Simulation summary

We ran r²SCAN+rVV10 on rev-vdW-DF2 geometries on an ordered monolayer of the thiol C12H10S (R-SH → RS* + ½ H2, R = biphenyl-4-yl) on bare TiN(100) (3.2 molecules per nm², 2 per cell) (remark: not checked against measurements) and found that its monolayer formation energy per molecule from the uncoated substrate and the vapor (negative values favorable) is -2.26 eV and its WF of the uncoated surface is 2.79 eV.
When the complex of TaBr4Cl with AlBrCl2 formed when TaBr5 and AlCl3 exchange ligands in the gas phase (singlet) is calculated with PBE0-D3(BJ)//ωB97X-D3(BJ) (remark: not checked against measurements), the enthalpy minus the summed enthalpies of the isolated reactants, all at 298 K is -100.4 kJ mol⁻¹.
We ran ωB97M-V//ωB97X-D3(BJ) on the gas-phase dissociative ionization e⁻ + iPr → CH3CH⁺ (rearranged) + CH3 + 2 e⁻ (parent molecule: isopropyl radical) (remark: not checked against measurements) and found that its thermodynamic threshold (T = 0 K) is 11.41 eV.
When an isolated pair of neutral Rb and Sn atoms (lowest electronic state found, relative to the separate atoms) is calculated with scalar-relativistic Hartree-Fock (remark: not checked against measurements), the V(r = 2.2 Å) is 4.556 eV, the V(r = 2.4 Å) is 2.235 eV, the V(r = 2.6 Å) is 0.741 eV and the V(r = 2.8 Å) is -0.161 eV.